Calculated properties

* BaBeS2 (I-4m2): r2SCAN+rVV10 with independent particles and HSE06's gap, at 589 nm birefringence at 589 nm, if that lies below the direct gap 0.049, refractive index at 589 nm, if that lies below the direct gap 2.50
* Ruddlesden-Popper barium orthostannate (I4/mmm): r2SCAN+rVV10 with independent particles and HSE06's gap, at 589 nm birefringence at 589 nm, if that lies below the direct gap 0.044, refractive index at 589 nm, if that lies below the direct gap 1.99